| Compound | System | Functional | Remark | Bader charge of Cu (ground state) [e] | Bader charge of Cu (with the core hole, counting its charge) [e] | Range of the initial-state Cu 2p3/2 shifts over the like atoms (highest less lowest) [eV] |
|---|---|---|---|---|---|---|
| pristine Cu(111) | surface Cu atom (bonded to H and 9 Cu; level with the adsorbate-free surface's top heavy atom; one of 3 alike) beside reacted SiH3(NiPr2) (split into C6H16NSi (on Cu) and H (on Cu)), coverage 1.14 per nm² | r2SCAN on r2SCAN+rVV10 geometries | other products may be lower | 0.08 | 0.57 | 0.12 |